Computed values

tetragonal UCdBi2 [P4/mmm, #123]
functional: r²SCAN+rVV10
reflectivity at 450 nm: 50 %
reflectivity at 550 nm: 53 %
reflectivity at 633 nm: 58 %
reflectivity at 650 nm: 59 %

tetragonal CaFeRuGe2 [I-4m2, #119]
functional: DFT-r2SCAN
computed band gap: 0.0 eV

rhombohedral La2HfCo9 [R-3m, #166]
functional: DFT-r2SCAN
product of resistivity and electron mean free path along the least favourable axis: 17.7 ×10⁻¹⁶ Ω m²
transport spin polarisation: 49 %

orthorhombic Sr3Au2Ga9 [Immm, #71]
functional: DFT-r2SCAN
unscreened free-carrier plasma energy ħω_p: 4.09 eV
unscreened plasma energy (minimum over polarisation directions): 3.78 eV
first (lowest) plasmon energy: 12.73 eV
plasmonic quality factor −ε_1/ε_2 at 633 nm: 0.11
solar absorptance of an opaque sample: 35 %
visible light transmittance of a 10 nm film: 17 %

monoclinic Ni2InSeS2 [Cc, #9]
functional: DFT-r2SCAN
net magnetization: 0.0 Bohr magnetons per atom

Ba4OS3 [Pmm2]
functional: r²SCAN+rVV10
average net Bader charge per Ba atom: 1.46 e
average net Bader charge per O atom: -1.48 e
average net Bader charge per S atom: -1.45 e

tetragonal BaMn2Sn2 [I4/mmm, #139]
functional: r²SCAN + spin-orbit coupling
magnetic anisotropy constant K: 0.89 MJ/m³
anisotropy energy E_ani: 0.37 meV per magnetic atom

tetragonal La2TiRh4As3 [P-4m2, #115]
functional: DFT-r2SCAN
lanthanum 5d occupation number per atom: 2.2
normalized first moment of the occupied La 5d projected density of states about E_F: -2.71 eV
lanthanum 4f occupation number per atom: 0.2
normalized first moment of the occupied La 4f projected density of states about E_F: -1.99 eV
titanium 3d occupation number per atom: 2.8
normalized first moment of the occupied Ti 3d projected density of states about E_F: -2.10 eV

orthorhombic CrCo2B4 [Immm, #71]
functional: DFT-r2SCAN
single-crystal elastic constant C44: 205 GPa
single-crystal elastic constant C55: 196 GPa
single-crystal elastic constant C66: 181 GPa

tetragonal Sr2RhInN [P4/mmm, #123]
functional: DFT-r2SCAN
mean Sr Bader volume: 19.3 Å³
mean Rh Bader volume: 26.3 Å³
mean In Bader volume: 37.9 Å³
mean N Bader volume: 13.8 Å³

TaSe4At [P-1]
functional: r²SCAN+rVV10
heat of formation: -0.5 eV atom⁻¹

orthorhombic BaCa3Ni [Pmn2_1, #31]
functional: r²SCAN+rVV10
visible light transmittance of a 10 nm film: 45 %
hyperbolic spectral bandwidth Δ(ħω): 0.00 eV
⟨ε_2^inter⟩ (800–2500 nm): 34

orthorhombic Y2PdCu3 [Fmmm, #69]
functional: DFT-r2SCAN
palladium electric field gradient (V_zz): 8.77 ×10²¹ V/m²
η of the EFG at Pd: 0.33
abs(C_Q) for Pd: 140 MHz
Pd NQR frequency ν_NQR (highest line): 41.2 MHz

triclinic Rb2NiPu3O12 [P-1, #2]
functional: r²SCAN+U
rubidium electric field gradient (V_zz): -0.43 ×10²¹ V/m²
η of the EFG at Rb: 0.98
abs(C_Q) for Rb: 1.39 MHz
Rb NQR frequency ν_NQR (highest line): 0.796 MHz
nickel electric field gradient (V_zz): -0.85 ×10²¹ V/m²
η of the EFG at Ni: 0.68

cubic Ag3TaTe4 [P-43m, #215]
functional: r²SCAN+rVV10
single-crystal elastic constant C11: 42.4 GPa
single-crystal elastic constant C12: 12.5 GPa
single-crystal elastic constant C44: 8.3 GPa

monoclinic K2Mn3Cl8 [C2/m, #12]
functional: r²SCAN+U+rVV10
electron effective mass: 5.40 m0